First-principles data

At the SevenNet-0 (machine-learned potential) level, LuRhF6 [R-3, no. 148] shows an enthalpy of formation of -2.77 eV/atom.
According to optB88-vdW, Pb4Se3S [Cm, no. 8] (remark: doubtful: it includes the strain energy of another functional's geometry) has an enthalpy of formation of -0.43 eV/atom.
At the PBEsol level, Ti3Se [Cmcm, no. 63] shows an enthalpy of formation of -0.71 eV/atom.
At the r2SCAN level, Ag2MgZnAs2 [P-4m2, no. 115] shows an enthalpy of formation of -0.18 eV/atom.
According to TM, Bi2AsS2 [C2/m] has an enthalpy of formation of -0.32 eV/atom.
According to SevenNet-l3i5 (machine-learned potential), In2PSb [Cm, no. 8] has an enthalpy of formation of -0.16 eV/atom.
According to SCAN, Ca3Sn2PbTe6 [C2/m, no. 12] has an enthalpy of formation of -1.05 eV/atom.
According to r2SCAN, FrCsAgScCl6 [F-43m, no. 216] has an enthalpy of formation of -2.10 eV/atom.
According to PET-MAD-S 1.6 (machine-learned potential), GaAlB3N5 [R3m] has an enthalpy of formation of -0.91 eV/atom.
At the MACE-MPA-0+D3(BJ) (machine-learned potential) level, RbK2OCl [P4/mbm] shows an enthalpy of formation of -1.59 eV/atom.
At the PBEsol level, Ca2GeTe2F2 [P-4m2, no. 115] shows an enthalpy of formation of -2.07 eV/atom.
At the PET-MAD-S 1.6 (machine-learned potential) level, HgTe (mercury(II) telluride) [P42/mnm, no. 136] shows an enthalpy of formation of -0.16 eV/atom. Experiment gives HgTe (F-43m) a formation enthalpy of -7.6 kcal/mol (298 K).